{"compound": "FeTcTi2", "space_group": "P4/mmm, #123", "system": "(310)-oriented surface", "method": "r²SCAN", "surface energy [J m-2]": 2.69}